First-principles data

1. Ca2NiTeO6 (space group P21/c), (011) surface: DFT (r2SCAN) surface energy per unit area 1.23 J/m²
2. magnesium beryllium sulfide Mg2BeS3 (space group Cmc21, No. 36): hybrid DFT (HSE06) formation energy from the elements -1.42 eV per atom
3. Ga2MgSiAs4 (space group I-42m, No. 121): r2SCAN+rVV10 bulk modulus K 71 GPa
4. strontium palladium selenide SrPd3Se4 (space group Pm-3n, No. 223): DFT (r2SCAN) formation energy from the elements -0.82 eV per atom
5. PbAg4BaGe2S8 (space group C2, No. 5): DFT (r2SCAN) atomic volume 23.3 Å³ per atom
6. magnesium indium oxide MgInO2 (space group R-3m, No. 166): r2SCAN+U atomic volume 13.4 Å³ per atom
7. FeVO4 (space group P-43m): DFT (r2SCAN) magnetic moment 0.00 μB/atom
8. zinc silicon phosphide (ZnSiP2) (space group Pca21, No. 29), (320) surface plane: DFT (r2SCAN) surface energy per unit area 0.94 J/m²
9. platinum titanium oxide Pt2TiO6 (space group P42/mnm, No. 136), neutral oxygen vacancy defect (Vac_O): DFT (r2SCAN) change in total cell magnetization due to one vacancy 0.00 μB
10. ScAlSe3 (space group Pnma): r2SCAN+rVV10 formation energy from the elements -1.47 eV per atom
11. wurtzite-stannite Cu2CdGeS4 (space group Pmn21), interstitial H: r2SCAN, against HSE06's band edges donor level below the CBM 0.41 eV, deepest defect level measured from the nearest band edge 0.41 eV, acceptor level above the VBM 1.27 eV, E_f(H_i⁺, E_F = E_VBM) 0.86 eV
12. Zr3In2C2Bi2 (space group R-3m, No. 166): r2SCAN+rVV10 atomic volume 21.4 Å³ per atom